## amorphous InGaZnO4 with a low mass density of 4.75 g cm⁻³, O atom (bonded to 2 In and 2 Zn; 3.33 Å from the defect) at an O vacancy holding one H (charge -1; as H on metal; the missing O was bonded to 2 In and 1 Ga; nearest metals Ga at 1.9 Å, In at 2.0 Å, In at 2.2 Å, Zn at 3.3 Å and Zn at 3.4 Å)
LAK on r²SCAN geometries results
remark: such values missed their lab check; a learned potential made the glass; the structure isn't a minimum in HSE06; metals trap two of the electrons, and in HSE06 such forms are almost never as stable as charge +1
quadrupole coupling C_Q of ¹⁷O: 3.73 MHz